compound  space group  case  method  remark  result  experimental value
TbAs3Se6  #11  point defect H_{i}  the study of a defect (r²SCAN+rVV10, against HSE06's band edges)  -  ΔE_form(H_i, q = +1) at the VBM 0.81 eV; E_f(defect) at E_F = (E_V + E_C)/2 for the most favorable chemical potentials 1.27 eV  -
wurtz-stannite Cu2MgSiSe4  -  -  r²SCANh  -  theoretical min. direct gap 2.06 eV; density ρ 4.68 g/cm³; decomposition energy ΔE_d (compound minus competing phases) -8 meV/atom  density = 4.676 g/cm³ (orthorhombic, single crystal, calculated from X-ray cell)
Ba2Pd2Ge  Fdd2  -  r²SCAN+rVV10  -  cell volume per atom 25.7 Å³/atom  -
Ag2ZnGeTeS3  #8  (11-1)-oriented surface  r²SCAN+rVV10  perhaps lowered by a distortion  surface energy per unit area 0.54 J m⁻²  -
Y3InO6  R-3  In on Y's site  the study of a defect in DD-RSH-CAM (with r²SCAN's lattice and size correction)  -  depth of the defect donor level below the conduction band edge (DD-RSH-CAM functional) 5.01 eV; DD-RSH-CAM acceptor transition level of the defect relative to the valence band maximum 5.75 eV; deepest defect level from the nearest band edge (DD-RSH-CAM) 1.56 eV  -
NbRh4In3  #229  -  r2SCAN  -  density ρ 10.79 g/cm³; decomposition energy ΔE_d (compound minus competing phases) 89 meV/atom; atomisation energy per atom 4.87 eV/atom; density of states at the Fermi level 0.84 per eV per atom  -
In2SnSe4  C2/m  -  r²SCAN+rVV10  -  shear modulus 21 GPa; modulus of elasticity 55 GPa  -
Ti2TaC3  #62  dilute limit of B doping  r2SCAN  -  heat of solution of boron on the carbon sublattice -0.40 eV; heat of solution of boron on the carbon sublattice at the solubility limit 0.77 eV; misfit volume of substitutional boron on the carbon sublattice 2.1 Å^3  -
Ca3Cu11  #71  -  r²SCAN+rVV10  -  density ρ 6.03 g/cm³; decomposition energy ΔE_d (compound minus competing phases) 66 meV/atom; atomisation energy per atom 3.75 eV/atom; density of states at the Fermi level 0.36 per eV per atom  -
Sc2(CN2)3  #167  -  r²SCAN+rVV10  -  cell volume per atom 13.3 Å³/atom  -
Li4Co2Si3O10  C2/c  -  r²SCAN+U  -  enthalpy of formation -2.52 eV/atom  -
Ho5NiBi2  #62  -  r²SCAN+rVV10  -  enthalpy of formation -0.71 eV/atom  -
Ca4ZrTi3Ge4O20  #2  -  HSE06  -  theoretical band gap with SOC 4.64 eV  -
Sc2CuSi2  C2/m  -  r2SCAN  -  density ρ 4.21 g/cm³; decomposition energy ΔE_d (compound minus competing phases) 21 meV/atom; atomisation energy per atom 5.00 eV/atom; density of states at the Fermi level 0.55 per eV per atom  -
CdGeP2 chalcopyrite  -  neutral point defect V_{Cd}, Cd-rich  r²SCAN+rVV10  -  ΔE_f 2.71 eV  -
Cs12FeIr3F28  #71  -  HSE06  the magnetic order is undecided  magnetic moment 0.02 μB/atom  -
In2VTe4  #164  -  r²SCAN+rVV10  -  E_exf per unit area 15.47 meV Å⁻²  -
wurtzite-derived Mg2SbN3  #36  neutral point defect V_{N}  r2SCAN  -  vacancy-induced change in total magnetic moment 0.00 Bohr magnetons  -
Ba3Ga5  #194  -  r2SCAN  -  enthalpy of formation -0.52 eV/atom  -
NaAgF4  #140  -  a fit to the RPA's screening (on r²SCAN's bands)  -  inverse screening length μ 1.35 Å⁻¹  -
ZrFe2SiC  #63  -  r2SCAN  -  theoretical bandgap energy 0.00 eV  -
AgCu2PTe4  #121  (110)-oriented surface  r²SCAN+rVV10  perhaps lowered by a distortion  surface energy per unit area 0.48 J m⁻²  -
Na3CrF6  #14  -  r²SCAN+U  the magnetic order is undecided  magnetic moment 0.30 μB/atom  -
Ru5Ir3  Pmm2  -  r2SCAN  -  density ρ 16.32 g/cm³; decomposition energy ΔE_d (compound minus competing phases) 31 meV/atom; atomisation energy per atom 6.63 eV/atom; density of states at the Fermi level 0.80 per eV per atom  -
PtCr2O8  C2/m  -  r²SCAN+rVV10  -  shear modulus 25 GPa; modulus of elasticity 61 GPa  -
MgCd3O4  #221  -  HSE06  -  magnetic moment 0.00 μB/atom  -
Zn5SeS4  #160  -  r2SCAN  -  r2SCAN electronic dielectric constant 5.63  -
K16Bi7InCl40  Cm  -  HSEsol  -  theoretical band gap with SOC 3.61 eV; density ρ 3.50 g/cm³; decomposition energy ΔE_d (compound minus competing phases) 7 meV/atom  -
Sr3SbBO3  #194  (10-13)-oriented surface  r2SCAN  may be polar  surface energy per unit area 0.89 J m⁻²  -
InSnTe  #166  -  r2SCAN  -  enthalpy of formation -0.31 eV/atom  -
hexagonal InGaO3  -  (10-12)-oriented surface  r2SCAN  -  surface energy per unit area 1.42 J m⁻²  -
SrIn2Bi2  #194  -  r²SCAN+rVV10  -  magnetic moment 0.00 μB/atom  -